Within DFT (LDA), AlTlZnSe3Te (P1, No. 1) (-1.5% biaxial strain in the (001) plane) is found to have a theoretical band gap of 0.47 eV.
ordered ZrBr2.5Cl0.5 (Amm2, No. 38) was studied in rSCAN, where its theoretical band gap equals 0.37 eV.